1. orthorhombic NiZn6 [Cmcm], Al substitutional on Zn (next to 2 Ni and 7 Zn), 1 in 24: DFT-HSE06 density of states within about 0.4 eV of the Fermi level 0.207 states/eV per atom
2. tetragonal RuRh2Pt [I-4m2], neutral Pt on the Ru site, 32-atom cell: DFT-HSE06 density of states within about 0.4 eV of the Fermi level 0.907 states/eV per atom
3. L12 VIr3, As substitutional on Ir, 4.17% As: DFT-PBEsol density of states within about 0.4 eV of the Fermi level 0.752 states/eV per atom
4. Ga3Al5N7As [Cm]: DFT-HSE06 density of states within about 0.4 eV of the Fermi level 0.016 states/eV per atom
5. rhombohedral Pt2Cu2Al [R-3m], neutral vacant Al site, 35-atom cell: DFT-r2SCAN density of states within about 0.4 eV of the Fermi level 0.518 states/eV per atom
6. Ge15C [P1], neutral Ge vacancy (site 11 of 15), 32-atom cell: DFT-HSE06 density of states within about 0.4 eV of the Fermi level 0.133 states/eV per atom
7. rhombohedral Sc4Pd3In [R-3m], neutral Pd on the In site, 32-atom cell: DFT-r2SCAN density of states within about 0.4 eV of the Fermi level 0.633 states/eV per atom
8. tetragonal CoPt4 [I4/mmm], Fe substitutional on Co, 1 in 5: SOGGA density of states within about 0.4 eV of the Fermi level 1.251 states/eV per atom, spin polarisation near the Fermi level -13.82 %, net spin moment of the cell 15.32 μB, largest spin moment on one atom 3.046 μB
9. cubic BaW4O12 [Im-3m], Sn substitutional on W, 1 in 8: DFT-HSE06 density of states within about 0.4 eV of the Fermi level 0.073 states/eV per atom
10. NiCuSn2 [Pmma], neutral Ni vacancy, 32-atom cell: BLYP density of states within about 0.4 eV of the Fermi level 0.473 states/eV per atom
11. trigonal WMo2CrN4 [P3m1], Ti substitutional on Cr (site 2 of 2), 25% Ti: DFT-HSE06 density of states within about 0.4 eV of the Fermi level 0.322 states/eV per atom
12. cubic BaSrNiSbO6 [F-43m]: DFT-PBEsol density of states within about 0.4 eV of the Fermi level 0.318 states/eV per atom, shear modulus (Hill average) 93.90 GPa, Young's modulus (Hill average) 234.9 GPa, highest zone-centre vibration of the computed cell 669.4 cm⁻¹, Poisson's ratio (Hill average) 0.251, longitudinal speed of sound in a polycrystal 6.469 km/s
13. Ba2RhNi [R3m], neutral Ni-on-Rh antisite, 28-atom cell: SOGGA density of states within about 0.4 eV of the Fermi level 0.981 states/eV per atom, net spin moment of the cell 0.031 μB, largest spin moment on one atom 0.001 μB
14. Zr2Ir3PtSi4 [C222], Hf substituting for Zr, 1 in 6: DFT-HSE06 density of states within about 0.4 eV of the Fermi level 0.268 states/eV per atom
15. trigonal SrMgPt2Si2 [P-3m1], neutral native Mg interstitial, 54-atom cell: OFR2 density of states within about 0.4 eV of the Fermi level 0.366 states/eV per atom
16. tetragonal BaLaO [P4/nmm], neutral La on the Ba site, 24-atom cell: DFT-r2SCAN density of states within about 0.4 eV of the Fermi level 1.156 states/eV per atom